Computed values

cubic yttrium sesquioxide in Ia-3, cubic, vacancy–silicon defect pair (V<sub>O</sub>–Si<sub>Y</sub>), C1 geometry, q = +1 | HSE06 at r²SCAN's lattice | mean distance from Si to 3 O neighbours (for the defect's Si): 1.730 Å